Computed values

Task: estimate the HSE06 hybrid DFT result for Sr2HgI4 (#166).
Answer: calculated Eg (direct) 4.10 eV, calculated Eg^SOC 3.96 eV and calculated min. direct gap (incl. SOC) 4.09 eV